First-principles data

Compound, Space group, System, Method, Result, experimental value
C₄H₄Cl₂HgN₂O, P2₁/c, at 6 GPa, HSE06+D3, calculated minimum vertical band gap 4.100 eV; direction-averaged hole mass mh (harmonic mean) 4.277 m_e, -
MoO₉Sr₃Y₂, P-3m1, on the lattice of Ba3Y2MoO9, evGW0@r2SCAN, calculated minimum vertical band gap 4.005 eV, -
C₁₆H₂₄Cl₂N₂O₄, P-1, +1% biaxial strain in the (001) plane, HSE06+D3, calculated minimum vertical band gap 2.599 eV; elastic strain energy -0.073 meV/atom; mean in-plane stress σ∥ (positive = tensile) 0.178 GPa, -
Hg₃S₆Se₂Zn₅, P3m1, -, r2SCANh, calculated minimum vertical band gap 0.757 eV, -
GeHf₃O₈, I-42m, -, PBEsol, calculated minimum vertical band gap 4.704 eV, -
Hf3ZrO8, I-42m, -2% biaxial strain in the (001) plane, HSE06@PBE, calculated minimum vertical band gap 6.482 eV, -
AlAuMg₂Te₄, I-42m, -, DD-r2SCANH, calculated minimum vertical band gap 2.270 eV, -
Br₂ISn, C2/m, -, GLLB-SC, calculated minimum vertical band gap 3.505 eV, -
Ta2Se5, Pmmn, -2% biaxial strain in the (001) plane, HSE06+D3, calculated minimum vertical band gap 1.274 eV; elastic strain energy 6.519 meV/atom; mean in-plane stress σ∥ (positive = tensile) -1.455 GPa, -
Hf2S3Se, Cm, -, HSE06+D3(BJ), calculated minimum vertical band gap 1.853 eV, -
gittinsite (CaO₇Si₂Zr), -, -, DD-r2SCANH, calculated minimum vertical band gap 8.181 eV, -
C₁₇H₂₂B₁₀, P-1, at 2 GPa, HSE06+D3, calculated minimum vertical band gap 2.729 eV; direction-averaged hole mass mh (harmonic mean) 3.047 m_e, -
CdCs₂Pb, Cmcm, -, CAM-B3LYP, calculated minimum vertical band gap 2.808 eV, -
Ca₄CsK₂P₄Rb, I4mm, -, HSE06, calculated minimum vertical band gap 2.511 eV, -
AgF, -, "sheet, +2% biaxial strain in its plane", LAK, calculated minimum vertical band gap 2.115 eV, -
rock-salt sodium chloride, -, +2.25% biaxial strain in the (110) plane, HSE06@PBE, calculated minimum vertical band gap 6.260 eV, "unstrained NaCl (rock-salt, Fm-3m): band gap = 8.5 eV (approximate)"
KLa₅S₈, I-4, -, HSE06, calculated minimum vertical band gap 2.840 eV, -
FeOSe, P2₁/c, "+2.4% biaxial strain in the (100) plane, other dimensions held", PBEsol, calculated minimum vertical band gap 0.454 eV, -
C₅H₅FAtN, P2₁/m, -, Hartree-Fock, calculated minimum vertical band gap 9.047 eV, -
InGa2S3, C2/m, -, optPBE-vdW, calculated minimum vertical band gap 1.229 eV, -
wurtzite CdSe, P63mc, +2.25% shear strain between [11-20] and [0001], PBE0-1/3, calculated minimum vertical band gap 2.691 eV, "unstrained CdSe (hexagonal, P63mc): band gap = 1.74 eV"
strontium thioaluminate, I422, -, DD-r2SCANH, calculated minimum vertical band gap 5.765 eV, -
C10H12N2, P21/c, at 1.5 GPa, non-SCC DFTB+LJ (tight binding), calculated minimum vertical band gap 5.692 eV, -
Ga₃In₅SSe₇, P3m1, "+2.4% biaxial strain in the (0001) plane, other dimensions held", evGW@r2SCAN, calculated minimum vertical band gap 1.309 eV, -
O₇P₄Se, P-1, -, B3PW91, calculated minimum vertical band gap 4.910 eV, -
AlAs₂In₅P₄, P1, -, HSE06, calculated minimum vertical band gap 1.510 eV; direction-averaged hole mass mh (harmonic mean) 0.234 m_e, -
GeH3BCl5PPb, P21/m, at 1 GPa, rVV10, calculated minimum vertical band gap 0.660 eV, -
Be₂S₅Zn₃, R3m, +2.4% uniaxial strain along [0001], PBEsol, calculated minimum vertical band gap 2.508 eV, -
AlBN₂, Pca2₁, -1.5% biaxial strain in the (001) plane, HSE06@PBE, calculated minimum vertical band gap 6.353 eV, -
IO₆PbSc, P312, -, GW (G0W0 from HSE06), calculated minimum vertical band gap 4.610 eV, -
Mg2SnSiAs4, I-4, "+2% biaxial strain in the (100) plane, other dimensions held", DD-RSH-CAM, calculated minimum vertical band gap 1.513 eV; median optical excitation energy 4.212 eV, -
Al₄Ga₂P₃Sb₃, P-4m2, -3.6% biaxial strain in the (001) plane, HSE06, calculated minimum vertical band gap 1.144 eV; elastic strain energy 24.90 meV/atom; mean in-plane stress σ∥ (positive = tensile) -4.627 GPa, -